{"compound": "monoclinic AgTeBr", "space_group": "P2₁/m", "method": "r2SCAN+rVV10", "calculated band gap [eV]": 0.19}
{"compound": "CsPuVI6", "space_group": "P312", "method": "r2SCAN+U", "magnetisation [T]": 0.21}
{"compound": "trigonal AlInMgF₆", "space_group": "P312", "method": "r2SCAN shifted to the HSE06 gap", "onset of direct absorption at 1 per μm [eV]": 5.12, "calculated onset above band gap [eV]": 0.18, "onset of direct absorption at 10 per μm [eV]": 5.15, "direct absorption at 589 nm [per μm]": 0.00, "efficiency of an ideal solar cell 0.5 μm thick by direct absorption [%]": 0.0}
{"compound": "tetragonal AlZn₂Y₃", "space_group": "P4/mmm", "method": "r2SCAN", "electrons per atom (filled shells, Y 4d)": 2.4, "band centre from the Fermi level (filled shells, Y 4d) [eV]": -1.77, "electrons per atom (filled shells, Zn 3d)": 9.9, "band centre from the Fermi level (filled shells, Zn 3d) [eV]": -7.18, "electrons per atom (filled shells, Al 3p)": 2.4, "band centre from the Fermi level (filled shells, Al 3p) [eV]": -1.95}
{"compound": "orthorhombic Al₅Ag₃Sr₂", "space_group": "Ibam", "method": "r2SCAN", "resistivity times mean free path along worst axis [×10⁻¹⁶ Ω m²]": 18.9}
{"compound": "La3Ag3Ga8", "space_group": "Immm", "method": "r2SCAN", "mean Bader basin volume (La) [Å³]": 22.4, "mean Bader basin volume (Ag) [Å³]": 20.7, "mean Bader basin volume (Ga) [Å³]": 19.7}
{"compound": "monoclinic P₄N₄F₈", "space_group": "P2₁/c", "method": "r2SCAN+rVV10", "nearest neighbours (P–F) [Å]": 1.53, "nearest neighbours (P–N) [Å]": 1.55}
{"compound": "rhombohedral BiBa₈Sb₃I₄", "space_group": "R-3m", "system": "121Sb Mössbauer spectrum", "method": "r2SCAN+rVV10", "isomer shift against InSb (Sb) [mm/s]": 1.16, "quadrupole coupling (Sb) [mm/s]": -2.14, "field gradient Vzz (Sb) [×10²¹ V/m²]": 4.88, "field gradient's asymmetry (Sb)": 0.07}
{"compound": "tetragonal GaIr₄La₂Sb₃", "space_group": "P-4m2", "method": "r2SCAN", "electrons per atom (filled shells, Sb 5p)": 3.2, "band centre from the Fermi level (filled shells, Sb 5p) [eV]": -4.47}
{"compound": "Cu2GeTe3", "space_group": "Cc", "method": "HSE06", "calculated band gap [eV]": 0.19}
{"compound": "triclinic PtH₂Br₄", "space_group": "P-1", "method": "r2SCAN+rVV10 shifted to the HSE06 gap", "onset of direct absorption at 1 per μm [eV]": 3.22, "calculated onset above band gap [eV]": 0.46, "onset of direct absorption at 10 per μm [eV]": 4.53, "direct absorption at 589 nm [per μm]": 0.00, "efficiency of an ideal solar cell 0.5 μm thick by direct absorption [%]": 2.9}
{"compound": "tetragonal Th₂N₂Te", "space_group": "I4/mmm", "method": "r2SCAN", "quadrupole coupling size (N) [MHz]": 0.347, "highest NQR line (N) [MHz]": 0.260, "field gradient Vzz (Te) [×10²¹ V/m²]": -1.63, "field gradient's asymmetry (Te)": 0.00}
{"compound": "monoclinic BiSc₄SbTe₂", "space_group": "P2/m", "method": "r2SCAN+rVV10", "states at Fermi level with spin-orbit coupling [per eV per atom]": 0.55}
{"compound": "Zr2CoZn", "space_group": "Amm2", "method": "r2SCAN", "resistivity times mean free path along worst axis [×10⁻¹⁶ Ω m²]": 26.5}
{"compound": "trigonal Nb₆Li₃O₁₁", "space_group": "P-3m1", "method": "HSE06", "sizes of the largest moments within atomic spheres (Nb) [μB]": 0.17, "sizes of the largest moments within atomic spheres (O) [μB]": 0.10}
{"compound": "orthorhombic Sn₃CuLa", "space_group": "Cmmm", "method": "r2SCAN", "nearest neighbours (Cu–Sn) [Å]": 2.50, "nearest neighbours (La–Sn) [Å]": 3.45}